{"formula": "Sr3GeN", "sg": "Pm-3m", "xc": "r2SCAN + spin-orbit coupling", "μ₀M_spin [T]": 0.06}
{"formula": "Ba5Ru2O9Br2", "sg": "P6_3/mmc", "xc": "r2SCAN meta-GGA", "conduction-band density-of-states effective mass [m_0]": 4.8, "N_c at 300 K [cm^-3]": 2.6e+20, "splitting between the lowest CB and the next like-spin CB [eV]": 0.00, "hole effective mass m_p* [m_0]": 11, "m_h* (DOS) [m_0]": 14, "VB effective density of states at 300 K [cm^-3]": 1.4e+21}
{"formula": "Ta2Ni9Ge", "sg": "P4/mmm", "xc": "r2SCAN meta-GGA", "ε_1 at 633 nm": 5.7, "imaginary part of the dielectric function at 633 nm": 30}
{"formula": "Ti2NiP", "sg": "P21/m", "xc": "r2SCAN meta-GGA", "unscreened free-carrier plasma energy ħω_p [eV]": 2.87, "lowest principal unscreened plasma frequency [eV]": 1.91, "lowest plasmon excitation energy [eV]": 18.89, "solar absorptance α_s (opaque) [%]": 45, "visible transmittance T_vis at a film thickness of 10 nm [%]": 23, "hyperbolic window width [eV]": 0.00}
{"formula": "Tl3Cr2PaSe6", "sg": "C2/m", "xc": "r2SCAN+rVV10", "density of states at the Fermi level with spin-orbit coupling [per eV per atom]": 0.50}
{"formula": "C9H11N3O2", "sg": "Cc", "xc": "r2SCAN+rVV10", "C11 [GPa]": 15.2, "C12 [GPa]": 7.6, "C13 [GPa]": 8.2, "C22 [GPa]": 37.6, "C23 [GPa]": 8.3, "C33 [GPa]": 16.4}
{"formula": "Sr8Bi4OF2", "sg": "I4/mmm", "xc": "r2SCAN+rVV10", "energy offset between the first and second valence bands [eV]": 0.00}
{"formula": "PrBr2", "sg": "R3m", "xc": "r2SCAN+rVV10", "conduction-band density-of-states effective mass [m_0]": 3.9, "N_c at 300 K [cm^-3]": 1.9e+20, "splitting between the lowest CB and the next like-spin CB [eV]": 2.03, "exchange splitting between the conduction band minima of the two spin channels [eV]": 0.87, "hole effective mass m_p* [m_0]": 0.62, "m_h* (DOS) [m_0]": 0.39}
{"formula": "Fe2OF3", "sg": "Cmcm", "xc": "r2SCAN+U", "nearest-neighbour bond length d(Fe–O) [Å]": 1.91, "nearest-neighbour bond length d(Fe–F) [Å]": 2.00}
{"formula": "beta-Hg(IO3)2", "xc": "r2SCAN+rVV10 shifted to the HSE06 gap", "n_∞": 2.10, "electronic dielectric constant": 4.42, "refractive index n (λ = 589 nm)": 2.17, "double refraction at long wavelengths": 0.067, "optical anisotropy Δn (589 nm)": 0.076, "reciprocal dispersive power": 23}
{"formula": "SrAuAl3", "sg": "I4mm", "xc": "r2SCAN meta-GGA", "hyperbolic window width [eV]": 0.00, "average interband contribution to Im(ε) in the 800–2500 nm range": 25}
{"formula": "Ca4GaSn", "sg": "C2/c", "xc": "r2SCAN meta-GGA", "mean Bader charge on calcium atoms [e]": 1.29, "mean Bader charge on gallium atoms [e]": -2.40, "mean Bader charge on tin atoms [e]": -2.75}